GePdPtSi (Pmn21) was studied in WC (remark: doubtful: it includes the strain energy of another functional's geometry), where its mixing energy relative to Pd2GeSi and Pt2GeSi in the Pmn21 structure equals -19.38 meV atom⁻¹.